{"compound": "Rb4ClBr3", "space_group": "Pm-3m", "system": "+2.4% uniaxial strain along [110], other dimensions held", "method": "rSCAN", "calculated min. direct gap [eV]": 4.817}
{"compound": "Sr2CdBi2 intermetallic", "space_group": "Cmc2_1", "system": "fixed Sr2CdSb2 cell", "method": "optB88-vdW", "calculated min. direct gap [eV]": 0.150}
{"compound": "ScInS2", "space_group": "R3m", "system": "-3.6% biaxial strain in the (0001) plane", "method": "HSE06", "calculated min. direct gap [eV]": 1.976, "elastic strain energy [meV per atom]": 21.77, "mean in-plane stress σ∥ (positive = tensile) [GPa]": -4.455}
{"compound": "SrSnF6", "space_group": "R-3m", "method": "HSE06", "calculated min. direct gap [eV]": 7.304}
{"compound": "ZnGaSbTe", "space_group": "R3m", "method": "evGW0@r²SCAN", "calculated min. direct gap [eV]": 1.554}
{"compound": "YSF (yttrium sulfide fluoride)", "space_group": "P-6m2", "method": "HSE06", "calculated min. direct gap [eV]": 2.801}
{"compound": "Cs2HfCl4Br2", "space_group": "C2/m", "system": "+1% biaxial strain parallel to (100)", "method": "SCAN", "calculated min. direct gap [eV]": 4.137}
{"compound": "PtN2O2", "space_group": "R-3m", "method": "r²SCAN+D3(BJ)", "calculated min. direct gap [eV]": 2.637}
{"compound": "Na2TlNbO4", "space_group": "I-42m", "system": "-3% biaxial strain in the (001) plane, other dimensions held", "method": "LDA", "calculated min. direct gap [eV]": 3.433}
{"compound": "SnSiO4", "space_group": "Cmmm", "system": "+4.5% shear strain between [001] and [010]", "method": "HSE06", "calculated min. direct gap [eV]": 4.085}
{"compound": "Mg2Zn3S4Te", "space_group": "R3m", "system": "-1.5% biaxial strain parallel to (0001)", "method": "r²SCAN+rVV10+SOC", "calculated min. direct gap [eV]": 0.289}
{"compound": "lithium tin nitride Li2SnN2", "space_group": "P-3m1", "method": "vdW-DF2", "calculated min. direct gap [eV]": 1.554}
{"compound": "Cd3Sc3P3SeS2", "space_group": "Cm", "method": "HSE06", "calculated min. direct gap [eV]": 3.004}
{"compound": "PtSSe", "space_group": "Pmn2_1", "method": "LDA", "calculated min. direct gap [eV]": 0.634}
{"compound": "Zn3Mg2STe4", "space_group": "R3m", "system": "fixed Cd3Mg2STe4 cell", "method": "HSE06", "calculated min. direct gap [eV]": 1.190}
{"compound": "Cs2HgGeSe4", "space_group": "I-42m", "system": "uniaxial ε_[110] = -3.6%, ε⊥ = 0", "method": "HSE06", "calculated min. direct gap [eV]": 2.539}